DFT results

Within r²SCAN on HSE06 geometries, gallium-site lithium adjacent to a nitrogen monovacancy in gallium nitride (charge 0, spin 1/2, about Cs symmetry, nucleus: Ga with 4 N at 1.94 to 1.97 Å, 3.08 Å from the atom with the most spin, mean of 2 alike) (remark: this charge is never the stable one) is found to have a ⁶⁹Ga quadrupole coupling constant of 7.86 MHz and an atomic spin population (Voronoi partitioning) of 0.004 electrons.

Gallium-site magnesium adjacent to oxygen-site sulfur in β-gallium oxide (charge 0, spin 1/2, on the O site with 3 Ga at a mean 1.91 Å and the Ga site with 6 O at a mean 2.00 Å, about C1 symmetry, nucleus: Ga with 4 O at 1.82 to 1.88 Å, 2.89 Å from the atom with the most spin) was studied in PBEsol on HSE06 geometries (remark: this charge is never the stable one), where its ⁶⁹Ga quadrupole coupling constant equals 17.2 MHz and its atomic spin population (Voronoi partitioning) equals -0.002 electrons.